Calculated properties

At the transition-state theory with Eckart tunneling on PW6B95-D3(BJ)//ωB97X-D3(BJ) level, the gas-phase abstraction Ta((CH3)3CN)(N(CH3)2)3 + H → Ta(CH3C(CH2)(CH3)N)(N(CH3)2)3 + H2 (remark: not checked against measurements) shows a log₁₀[k∞(100 °C)/(cm³ molec⁻¹ s⁻¹)] of -14.6, a log₁₀[k∞(200 °C)/(cm³ molec⁻¹ s⁻¹)] of -13.7, a log₁₀[k∞(300 °C)/(cm³ molec⁻¹ s⁻¹)] of -13.1 and a log₁₀[k∞(400 °C)/(cm³ molec⁻¹ s⁻¹)] of -12.6. At the transition-state theory with Eckart tunneling on PBE0-D3(BJ)//ωB97X-D3(BJ) level, the gas-phase reaction MoO2Br2 + Si(OH)2(OSiH3)2 → MoO(OSi(OH)(OSiH3)2)(OH)Br2 (second reactant: a molecular model of a geminal silanol; surface modeled: silica) (remark: not checked against measurements) shows a log₁₀[k∞(100 °C)/(cm³ molec⁻¹ s⁻¹)] of -24.4, a log₁₀[k∞(200 °C)/(cm³ molec⁻¹ s⁻¹)] of -23.0, a log₁₀[k∞(300 °C)/(cm³ molec⁻¹ s⁻¹)] of -22.1 and a log₁₀[k∞(400 °C)/(cm³ molec⁻¹ s⁻¹)] of -21.3. At the transition-state theory with Eckart tunneling on r2SCAN-D4//ωB97X-D3(BJ) level, the exchange reaction Ni(CH2CHCH2)2(g) + AlCl3(g) → Ni(CH2CHCH2)Cl(g) + Al(CH2CHCH2)Cl2(g) (remark: not checked against measurements; in ωB97M-V at 300 °C it's limited by the products' separation, so only an upper bound; a lower saddle may exist; overstated, as the saddle lies below the reactants) shows a log₁₀[k∞(100 °C)/(cm³ molec⁻¹ s⁻¹)] of -24.4, a log₁₀[k∞(200 °C)/(cm³ molec⁻¹ s⁻¹)] of -20.7, a log₁₀[k∞(300 °C)/(cm³ molec⁻¹ s⁻¹)] of -18.3 and a log₁₀[k∞(400 °C)/(cm³ molec⁻¹ s⁻¹)] of -16.7. According to transition-state theory with Eckart tunneling on r2SCAN-D4//ωB97X-D3(BJ), the gas-phase abstraction Co(tmeda)Cl2 + H → Co(tmeda)Cl + HCl (tmeda: tetramethylethylenediamine) (remark: not checked against measurements; in ωB97M-V at 300 °C it's limited by collisions, so only an upper bound; overstated, as the saddle lies below the reactants) has a log₁₀[k∞(100 °C)/(cm³ molec⁻¹ s⁻¹)] of -8.7, a log₁₀[k∞(200 °C)/(cm³ molec⁻¹ s⁻¹)] of -8.6, a log₁₀[k∞(300 °C)/(cm³ molec⁻¹ s⁻¹)] of -8.6 and a log₁₀[k∞(400 °C)/(cm³ molec⁻¹ s⁻¹)] of -8.5. At the transition-state theory with Eckart tunneling on PW6B95-D3(BJ)//ωB97X-D3(BJ) level, the gas-phase reaction Hf(CH3O)(MeCp)2(CH3) + cyclo[OSiH2OSiH2] → Hf(OSiH2OSiH2OCH3)(MeCp)2(CH3) (second reactant: a molecular model of a siloxane ring of two Si; surface modeled: silica) (remark: not checked against measurements; in ωB97M-V at 300 °C it's limited by collisions, so only an upper bound; overstated, as the saddle lies below the reactants) shows a log₁₀[k∞(100 °C)/(cm³ molec⁻¹ s⁻¹)] of -9.6, a log₁₀[k∞(200 °C)/(cm³ molec⁻¹ s⁻¹)] of -9.5, a log₁₀[k∞(300 °C)/(cm³ molec⁻¹ s⁻¹)] of -9.5 and a log₁₀[k∞(400 °C)/(cm³ molec⁻¹ s⁻¹)] of -9.6. At the transition-state theory with Eckart tunneling on PW6B95-D3(BJ)//ωB97X-D3(BJ) level, the gas-phase silylation Ti(N(CH3)2)2Cl2 + SiH4 → Ti(N(CH3)2)2(SiH3)Cl + HCl (remark: not checked against measurements) shows a log₁₀[k∞(100 °C)/(cm³ molec⁻¹ s⁻¹)] of -40.0, a log₁₀[k∞(200 °C)/(cm³ molec⁻¹ s⁻¹)] of -34.4, a log₁₀[k∞(300 °C)/(cm³ molec⁻¹ s⁻¹)] of -30.7 and a log₁₀[k∞(400 °C)/(cm³ molec⁻¹ s⁻¹)] of -28.1. At the transition-state theory with Eckart tunneling on r2SCAN-D4//ωB97X-D3(BJ) (ωB97X-V for some structures) level, the homogeneous gas-phase silylation step MoOCl4 + SiHCl3 → MoO(SiCl3)Cl3 + HCl (remark: not checked against measurements) shows a log₁₀[k∞(100 °C)/(cm³ molec⁻¹ s⁻¹)] of -32.9, a log₁₀[k∞(200 °C)/(cm³ molec⁻¹ s⁻¹)] of -29.1, a log₁₀[k∞(300 °C)/(cm³ molec⁻¹ s⁻¹)] of -26.6 and a log₁₀[k∞(400 °C)/(cm³ molec⁻¹ s⁻¹)] of -24.8.